PdCuOSe in Cm, No. 8; PET-OMat-S (machine-learned potential); shear modulus (Hill average) 26.36 GPa; Young's modulus (Hill average) 72.88 GPa; highest zone-centre vibration of the computed cell 495.7 cm⁻¹; Poisson's ratio (Hill average) 0.382; longitudinal speed of sound in a polycrystal 4.335 km/s; transverse speed of sound in a polycrystal 1.892 km/s